Computed values

Zr_Ga-substituted α-Ga<sub>2</sub>O<sub>3</sub> (R-3c) at an Zr fraction of 1.56% on the Ga site, 6.5×10²⁰ cm⁻³, periodic array of neutral dopants, at the undoped r2SCAN lattice, site symmetry 3; r2SCAN (remark: not checked against measurements); average distance from Zr to its nearest neighbors: 2.082 angstrom; min. NN distance of Zr: 2.003 angstrom; longest Zr nearest-neighbor bond length: 2.160 angstrom; displacement of the Zr atom from its ideal lattice site: 0.06 angstrom; mean undoped-host bond length at the substitution site: 1.999 angstrom